{"formula": "α-cristobalite SiO2(101) with 4.9 single Si-OH groups per nm²", "case": "reaction O-GaCl2* + Sb(SiMe3)3 → O-GaCl(Sb(SiMe3)2)* + SiMe3Cl (ligand swap with a co-reactant; following O-H* + GaCl3 → O-GaCl2* + HCl; the grafted Ga is bonded to one O and one OH of the surface), 1.63 nm² slab cell", "xc": "RPBE//r2SCAN+rVV10", "remark": "not checked against measurements", "adsorption energy before reaction (negative if bound) [eV]": -0.25, "reaction energy (from the separated reactants to the separated products) [eV]": -0.26, "reaction energy (from the separated reactants to the separated products, at the best site found) [eV]": -0.54, "reaction energy (from the separated reactants to the adsorbed products, before desorption) [eV]": 0.21, "desorption energy of the gaseous product [eV]": -0.46}